Formula; Symmetry; Theory; Remark; E_form [eV per atom]
Zn6S5Te; P3m1; LAK; doubtful: it includes the strain energy of another functional's geometry; -0.96